a-InGaZnO4 cooled at a rate of 3 × 10¹² K/s, O atom (bonded to 1 In, 1 Ga and 2 Zn; 3.14 Å from the defect) at an O vacancy holding two H (charge +2; as one H on metal and a hydroxyl; the missing O was bonded to 2 In, 1 Ga and 1 Zn; nearest metals Ga at 1.9 Å, Zn at 2.1 Å, In at 2.3 Å, In at 2.5 Å and Zn at 3.3 Å) | r2SCAN (remark: such values missed their lab check; a learned potential made the glass) | quadrupole coupling C_Q of ¹⁷O: -3.47 MHz | field-gradient asymmetry η: 0.84
the gas-phase reaction HfCpCl3 + cyclo[NHSiH2NHSiH2] → Hf(NHSiH2NHSiH2Cl)CpCl2, second reactant: a molecular model of a silazane ring of two Si; surface modeled: silicon nitride | transition-state theory with Eckart tunneling on PBE0-D3(BJ)//ωB97X-D3(BJ) (remark: not checked against measurements; a structure keeps a stray imaginary mode; overstated, as the saddle lies below the reactants) | log10 of the rate constant in cm³ molecule⁻¹ s⁻¹ (100 °C, high-pressure limit): -15.0 | log10 of the rate constant in cm³ molecule⁻¹ s⁻¹ (200 °C, high-pressure limit): -15.4 | log10 of the rate constant in cm³ molecule⁻¹ s⁻¹ (300 °C, high-pressure limit): -15.6 | log10 of the rate constant in cm³ molecule⁻¹ s⁻¹ (400 °C, high-pressure limit): -15.7
wurtzite GaN with Sc on 41.7% of the cation sites, with the dopants filling adjacent basal planes in turn, stress-free, Ga28Sc20N48 cell, lowest unconstrained path found for polarization reversal in 48 formula units | LDA (remark: not checked against measurements) | switching barrier: 71.7 meV per formula unit
wurtzite AlN co-doped with Zn (16.7% of cation sites) and Si (16.7% of cation sites), (0001) film, εxx = εyy = 0%, single SQS cell (Al32Zn8Si8N48) | r2SCAN+rVV10 (remark: this method missed its lab check) | electromechanical coupling kt²: 4.1 %
vacuum-separated Hf0.5Zr0.5O2 (101) slab containing 8 cation planes and constructed from the non-centrosymmetric orthorhombic structure (space group Pca2_1), c is the polar axis, cation planes alternate between Hf and Zr, per 1×2 cell of 74 Å²: 3 × F⁻ addition on the positive surface, 3 × O-to-F exchange on the negative surface | r2SCAN+rVV10 (remark: not checked against measurements) | mean cation Bader charge in cation layer 1 (counted from the polarization's positive face): 2.63 e | mean cation Bader charge in cation layer 2 (counted from the polarization's positive face): 2.66 e | mean cation Bader charge in cation layer 3 (counted from the polarization's positive face): 2.67 e | mean cation Bader charge in cation layer 4 (counted from the polarization's positive face): 2.67 e | mean cation Bader charge in cation layer 5 (counted from the polarization's positive face): 2.67 e | mean cation Bader charge in cation layer 6 (counted from the polarization's positive face): 2.66 e
diamond cubic silicon, pair made of a Sb substitutional and C in an interstitial position, charge 0, spin 1/2, about Cs symmetry, nucleus: Si with 1 C at 1.77 Å and 2 Si at 2.29 Å, with the most spin | DD-PBE0 on HSE06 geometries | net spin on the atom (in its Voronoi cell): 0.339 electrons
W in place of one Si atom in the top plane of the Si-terminated PtSi(011) surface, axes b < a < c, W relaxes off the site | r2SCAN+rVV10 on rescaled rev-vdW-DF2 geometries (remark: the same calculation in rev-vdW-DF2 missed its lab check on pure metals) | substitution energy (W taken from solid W, Si returned to solid Si): 3.57 eV | segregation energy (from the like site 5.1 Å deep, negative if this site is favored): -0.26 eV
[110]-axis ATGB with a 70.5° tilt angle and (0 0 1)/(-2 2 1) boundary planes in CsCl-structure NiAl | PBEsol + Landauer transport (remark: the same calculation in r2SCAN missed its lab check on pure metals' clean boundaries) | specific resistance: 0.693 fΩ m² | mean electron reflection probability (incident from the (0 0 1) grain): 39.4 % | mean electron reflection probability (incident from the (-2 2 1) grain): 43.7 % | Landauer conductance per area: 0.5994 ×10¹⁵ S/m²
gallium zinc oxide (amorphous, 1 Ga per 1 Zn), Ga atom (bonded to 4 O at 1.82 to 1.89 Å) (the 2nd highest in coupling of 3 such), pristine, quenched model 1 | LAK on r2SCAN geometries (remark: such values missed their lab check; a learned potential made the glass) | quadrupole coupling C_Q of ⁷¹Ga: -15.3 MHz
amorphous In-Ga oxide (In:Ga = 1:5), O atom (neighbours Ga at 1.85 Å (which has 4 O), Ga at 1.99 Å (5 O), In at 2.15 Å (6 O); 2.32 Å from the defect) at interstitial H (charge -1; as H on metal; nearest metals Ga at 1.6 Å, Ga at 2.0 Å, Ga at 2.4 Å, In at 3.1 Å and Ga at 3.2 Å) | r2SCAN ΔSCF (remark: not checked against measurements; a learned potential made the glass; usually not the lowest form at this charge; without the cell's charged background, about 0.2 eV higher per unit of positive charge) | core-level O 1s binding-energy shift (relative to its element's mean in the defect-free film): -1.20 eV
MoS2/WS2/MoS2 trilayer with a 3R-type lower interface and a 2H-type upper interface (AbA BcB CbC), site order bottom to top, uppercase = anion, coherently strained layers | optB86b-vdW (remark: not checked against measurements) | valence band maximum relative to the vacuum above: -5.495 eV | conduction band minimum relative to the vacuum above: -4.421 eV
dissociation of an isolated GeHFCl molecule into GeHCl and F⁻ upon capture of a free electron | ωB97M-V//ωB97X-D3(BJ) (remark: not checked against measurements) | thermochemical threshold energy at 0 K: 0.42 eV
reaction Zn(hfac)* → Zn* + hfac* on Rh(111), hfac: hexafluoroacetylacetonate | r2SCAN+rVV10//rev-vdW-DF2 (remark: this method puts whole depositions too far uphill; the slab's lower magnetic state isn't used) | reaction energy (each species adsorbed separately): 0.22 eV
W5Si3 (pentatungsten trisilicide) (I4/mcm, No. 140) | r2SCAN + defect scattering theory (remark: not checked against measurements; spin-orbit coupling would change it) | residual resistivity per at.% of excess W (dilute limit, with W on Si's site as the compensating defect, at the 8h Si site): 55.2 μΩ cm | residual resistivity per at.% of excess Si (dilute limit, with W vacancy as the compensating defect, at the 4b W site): 126 μΩ cm
clean (110) surface of tungsten, reaction HfCp2Cl2 → Hf(C5H5)2Cl* + Cl* (HfCp2Cl2 = dichlorobis(cyclopentadienyl)hafnium) at a full inhibitor layer of butanethiol (bound by BuSH → C4H9* + S* + ½ H2; 2.7 per nm²), less one molecule per cell,, 1.48 nm² of surface per supercell | optB88-vdW//r2SCAN+rVV10 (remark: not checked against measurements; other bonds change too; the inhibitors move aside, over an unknown barrier) | reaction energy (from the separated reactants to the adsorbed products): -0.93 eV
w-GaN:Er with Er at 33.3% of cation sites, fully relaxed, one Ga32Er16N48 SQS, uniform switching through the layered hexagonal (P6_3/mmc) structure | LDA (remark: the same calculation in r2SCAN+rVV10 missed its lab check; real films switch at far lower fields) | intrinsic coercive field from the path's steepest slope (forward): 22.0 MV/cm | intrinsic coercive field from the path's steepest slope (backward): 22.2 MV/cm
sublimation 1/3 Ga3(C6H14Sb)3(Me)6(s) → GaC8H20Sb(g) (C6H14Sb has SMILES C[CH](C)[Sb-][CH](C)C), 4 formula units per primitive cell of the P21/c molecular crystal | PBE0-D4//rev-vdW-DF2 (remark: the same calculation in rev-vdW-DF2 missed its lab check on differences between like compounds) | static sublimation energy (no vibrations): 153.6 kJ/mol | sublimation enthalpy at 298 K (estimated as the static energy minus 2RT): 148.7 kJ/mol
polar o-Hf0.5Zr0.5O2 (Pca2_1) with a cation sublattice that is 6.25% W and 3.12% vacant, the vacancies compensating the W, stress-free, one Zr15Hf14W2O64 SQS, monodomain, 1 = long axis, 3 = polarization direction with fluorite as the nonpolar reference | r2SCAN+rVV10 | clamped-ion piezoelectric constant e33: 0.59 C/m² | internal-strain part of the piezoelectric constant e33: -2.30 C/m² | clamped-ion elastic constant C33: 432 GPa
XeF2 adsorbed on α-cristobalite SiO2(101) with 4.9 Si-CH3 per nm², adsorbed without dissociation, 0.61/nm² | ωB97M-V//r2SCAN+rVV10 (remark: not checked against measurements; at best metastable, as a reacted form is lower in r2SCAN+rVV10) | adsorption energy (negative if bound): -0.31 eV
pristine copper (111) substrate, surface Cu atom (bonded to 9 Cu, and to Ta of the adsorbate; level with the adsorbate-free surface's top heavy atom) beside intact adsorbed TaF5, surface coverage 1.14 nm⁻² | r2SCAN+rVV10 | shortest bond length Cu-Cu: 2.47 Å | longest bond length Cu-Cu: 2.53 Å | bond length Cu-Ta (to the adsorbate): 2.95 Å
substitutional iodine impurity on a host site 3.9 Å below the stepped (10-15) face of ruthenium | BEEF-vdW on rescaled rev-vdW-DF2 geometries (remark: the same calculation in rev-vdW-DF2 missed its lab check on pure metals) | substitution energy (I taken from gaseous HI minus ½ H2, Ru returned to solid Ru): 3.60 eV
the reactant complex of the gas-phase oxidative addition Pt(CH3)2 + SiH2Cl2 → Pt(SiH2Cl)(CH3)2Cl, singlet | ωB97X-D3(BJ) | Si-Cl distance (bond that the reaction breaks): 2.06 Å | Si-Cl Mayer bond order (bond that the reaction breaks): 1.15 | Pt-Si distance (bond that the reaction forms): 2.29 Å | Pt-Si Mayer bond order (bond that the reaction forms): 0.87 | Pt-Cl distance (bond that the reaction forms): 3.35 Å | Pt-Cl Mayer bond order (bond that the reaction forms): 0.04
gaseous SiCl3(OH), name: trichloro(hydroxy)silane | ωB97M-V//ωB97X-D3(BJ) | Cl 3p share of the extra electron's orbital in the relaxed anion: 37 % | Si 3s share of the extra electron's orbital in the relaxed anion: 29 % | Si 3p share of the extra electron's orbital in the relaxed anion: 23 % | share of the extra electron's orbital in the relaxed anion that lies outside the free atoms' occupied shells: 6 % | root-mean-square radius of the extra electron's orbital in the relaxed anion: 2.1 Å
N(CH3)3 adsorbed on Al-terminated γ-TiAl(110) | r2SCAN+rVV10//rev-vdW-DF2 (remark: the same calculation in rev-vdW-DF2 missed its lab check on binding energies; the slab's lower magnetic state isn't used) | harmonic free energy of adsorption at 10 Pa (200 °C): 0.13 eV | harmonic free energy of adsorption at 10 Pa (300 °C): 0.38 eV | harmonic free energy of adsorption at 10 Pa (400 °C): 0.62 eV